Sc₄PdAu₂Zn [R3̄m, rhombohedral] by DFT-r2SCAN → C11 171 GPa, C12 83.6 GPa, C13 70.2 GPa, C33 181 GPa, C44 37.3 GPa, C14 -10.3 GPa
InAl₂N₃ [Cmc2₁, orthorhombic] by GW (G0W0 from r²SCAN) → theoretical bandgap energy 3.9 eV
RhIrPt₂ [Pmm2, orthorhombic], Ir-193 Moessbauer spectrometry by DFT-r2SCAN → δ(Ir) relative to metallic Ir -0.06 mm/s
CaBi₂O₄ [C2/c, monoclinic] by DFT-HSE06 → theoretical lowest direct bandgap 3.72 eV, theoretical SOC-corrected band gap 3.56 eV, theoretical E_g^dir (with SOC) 3.62 eV
Nb2Co2Pt [P4/mbm] by DFT-r2SCAN → C11 363 GPa, C12 141 GPa, C13 173 GPa, C33 319 GPa, C44 117 GPa, C66 130 GPa
Bi₉I₂ [P2₁/m, monoclinic] by r²SCAN+rVV10 → bismuth 6s occupation number per atom 1.9, DOS-weighted average of E − E_F over occupied Bi 6s states -10.47 eV, bismuth 6p occupation number per atom 3.0, DOS-weighted average of E − E_F over occupied Bi 6p states -2.26 eV, iodine 5p occupation number per atom 5.3, DOS-weighted average of E − E_F over occupied I 5p states -2.56 eV
K₂Co(OH)₆ [R3̄, rhombohedral] by r²SCAN+U → volume 9 A^3/atom
Na6PbI8 [Fm-3m] by r²SCAN shifted to the HSE06 gap + spin-orbit coupling → RI (long-wavelength limit) 2.01, high-frequency dielectric constant ε_∞ 4.03, refractive index at 589 nm 2.11, Abbe number 12, E_onset (direct absorption, α = 1/μm) 3.52 eV, theoretical absorption onset relative to the band gap 0.29 eV
Ti₂Rh₃Zn₂ [C2/m, monoclinic] by DFT-r2SCAN → density of states at the Fermi level 0.37 per eV per atom
Y₂ScRu₃ [Cmmm, orthorhombic] by DFT-r2SCAN → interband imaginary permittivity ε″ at 3 eV 9.3, interband imaginary permittivity ε″ at 5 eV 10
C₄H₉NO₄S [Pc, monoclinic] by r²SCAN+rVV10 → C46 4.0 GPa
C₃H₂₀Cl₂N₂O₅Pt [P1̄, triclinic] by r²SCAN + spin-orbit coupling → energy separation of the spin-split valence bands 0.00 meV, valence-band spin-splitting coefficient α 0.00 eV Å, conduction-band spin splitting Δ_c 0.00 meV, linear spin-splitting coefficient of the conduction band 0.00 eV Å
MgPt₇Sb₂P₂ [I4/mmm, tetragonal] by DFT-r2SCAN → EFG V_zz (Mg) 0.14 ×10²¹ V/m², Mg-site field-gradient asymmetry parameter 0.00, magnitude of the Mg quadrupole coupling constant 0.656 MHz, Mg NQR frequency ν_NQR (highest line) 0.197 MHz, EFG V_zz (Sb) -9.69 ×10²¹ V/m², Sb-site field-gradient asymmetry parameter 0.00
Y₃PdAg₂In₃ [P6̄2m, hexagonal] by DFT-r2SCAN → interband imaginary permittivity ε″ at 3 eV 15, interband imaginary permittivity ε″ at 5 eV 6.6
Y₆Ge₃TeS₂ [C2/m, monoclinic] by r²SCAN+rVV10 → yttrium 4d occupation number per atom 2.0, germanium 4s occupation number per atom 1.4, DOS-weighted average of E − E_F over occupied Ge 4s states -7.83 eV, germanium 4p occupation number per atom 3.2, DOS-weighted average of E − E_F over occupied Ge 4p states -1.38 eV, tellurium 5s occupation number per atom 1.6
Sr(O₂)Br₂ [C2/m, monoclinic] by r²SCAN+rVV10 → O–O nearest-neighbor distance 1.21 Å, minimum strontium–bromine bond distance d_min 3.05 Å
Ag₅Ni₂F₁₂ [C2/m, monoclinic] by r²SCAN+U → magnetization 0.13 T
BaMg4Sn8 [I4/mmm] by DFT-r2SCAN → ω_p 5.19 eV, rms band velocity at the Fermi level 7.43 ×10⁵ m/s, product of resistivity and mean free path 15.0 ×10⁻¹⁶ Ω m², smallest principal plasma frequency 5.10 eV, highest plasma frequency ω_p in any direction 5.23 eV, ρλ along the most favorable axis 14.5 ×10⁻¹⁶ Ω m²
NbCoIrGa [I4̄m2, tetragonal] by DFT-r2SCAN → unscreened intraband plasma energy 2.44 eV, minimum Drude plasma frequency over polarization directions 1.68 eV, lowest plasmon frequency 16.35 eV, solar absorptance at zero transmittance 43 %, visible light transmittance of a 10 nm film 16 %, hyperbolic bandwidth 0.00 eV
La₅Ga [C2/m, monoclinic] by DFT-r2SCAN → minimum lanthanum–gallium bond distance d_min 3.20 Å, La–La nearest-neighbor distance 3.55 Å
TiVSb [I4/mmm] by DFT-r2SCAN → average interband ε₂ between 800 and 2500 nm 34
Cm₂Tc₂O₇ [Fd3̄m, cubic] by DFT-r2SCAN → net magnetic moment 0.00 μB per formula unit
C₆H₁₃Cl₂NO [P1̄, triclinic] by r²SCAN+rVV10 → pressure coefficient of the band gap dE_g/dP 41.7 meV/GPa, theoretical band gap volume deformation potential -0.53 eV, theoretical dE_g^dir/d ln V -0.15 eV, bulk modulus 12.8 GPa
Li₃U₂ZrS₆ [C2/m, monoclinic] by DFT-HSE06 → theoretical bandgap energy 0.0 eV